First-principles data

Q: What does HSE06 give for the (010) surface of CsK4H5 (space group C2/m) (8.1 Å film)?
A: The surface energy is 0.3 J/m2.

Task: estimate the r2SCAN result for the In3S2Se2 (0 0 1) surface (space group C2/m, monoclinic) (d_slab = 6.6 Å).
Answer: density of states within about 0.2 eV of the Fermi level 0.256 states/eV per atom

Q: What does PBEsol give for Ga(B) in BRu2Si2Y2 (space group C2/m, monoclinic) (1 out of 4)?
A: The substitution energy is 1.6 eV.

Q: What does HSE06 give for a (11-20)-oriented film of Cl2HRb3 (around 9 Å thick, {110} surface in the parent cubic setting, substitutional Tl on the outermost Rb sites)?
A: The theoretical band gap is 3.7 eV.

Task: estimate the PBEsol result for Y(Ba) (10-fold site) in Ba4Br6O (space group P63mc, hexagonal) (1 out of 16).
Answer: net spin moment of the cell 0.990 μB

Task: estimate the r2SCAN result for the (10-10) surface of MgSc2B6 (space group P6/mmm) (14.0 Å film).
Answer: density of states within about 0.2 eV of the Fermi level 0.211 states/eV per atom

Q: What does PBEsol give for the Mo4NbW2 (1 1 0) surface (space group I4mm, tetragonal) (d_slab = 11.1 Å)?
A: The work function is 4.6 eV.

Task: estimate the HSE03 result for neutral V(Hg) (site 2 of 2) in Cd2Hg2MgS5 (space group Imm2, orthorhombic) (30 atoms/cell) (remark: doubtful: the moment doesn't fit the electron count, so bands are partly filled on this k-mesh).
Answer: theoretical widest gap near the Fermi level 1.522 eV, theoretical gap between filled and empty levels 0.000 eV, net spin moment of the cell 0.755 μB and largest spin moment on one atom 0.125 μB

Task: estimate the PBEsol result for neutral V(Zn) in BaGaZn (space group P63/mmc, hexagonal) (24-atom supercell, referenced to the pure elements).
Answer: formation energy 0.8 eV

Q: What does r2SCAN give for the C2La3Si2 (1 0 0) surface (space group I4/mmm, tetragonal) (d_slab = 7.6 Å)?
A: The density of states within about 0.2 eV of the Fermi level is 0.725 states/eV per atom.

Q: What does HISS give for the BaBiBrCa (10-11) surface (space group R-3m, rhombohedral) (d_slab = 13.5 Å)?
A: The theoretical band gap is 2.3 eV.

Task: estimate the PBEsol result for the Ta2TiW8 (0 0 1) surface (space group C2/m, monoclinic) (d_slab = 13.7 Å).
Answer: density of states within about 0.2 eV of the Fermi level 0.774 states/eV per atom